First-principles data

Task: estimate the r2SCAN+rVV10 result for the etch step (*Ge)3Ge(OH) + H2O(g) → (*Ge)2Ge(OH)2 + *GeH (H2O breaking the Ge-Ge back bond) on Ge(111) with a monolayer of H (one on each outermost Ge atom) (cell area 1.25 nm²).
Answer: Ge-O distance at the transition state (a bond that the reaction forms) 1.89 Å, Ge-H distance at the transition state (a bond that the reaction forms) 1.72 Å, scissile O–H bond length in the transition structure 1.26 Å, TS bond distance of the Ge–Ge bond cleaved in the reaction 3.40 Å and lower limit on the imaginary-mode frequency νi at the saddle point 824 cm⁻¹